Computed values

r²SCAN gives an H on metal at an O vacancy holding one H (charge +1) in low-density amorphous structure of InGaZnO4 at 4.75 grams per cubic centimetre (remark: such values missed their lab check, which had only other elements; a learned potential made the glass; some sites include a lasting rearrangement of the glass) a size of the quadrupole coupling C_Q of ²H (mean over 23 sites) of 0.058 MHz, a size of the quadrupole coupling C_Q of ²H (lowest of 23 sites) of 0.028 MHz, a size of the quadrupole coupling C_Q of ²H (highest of 23 sites) of 0.082 MHz, a scatter (1σ) of the size of the quadrupole coupling C_Q of ²H (over 23 sites) of 0.015 MHz, a size of the quadrupole coupling C_Q of ²H (mean over the 7 sites where it's bonded to 1 In and 1 Ga) of 0.065 MHz and a size of the quadrupole coupling C_Q of ²H (mean over the 3 sites where it's bonded to 1 In and 1 Zn) of 0.056 MHz.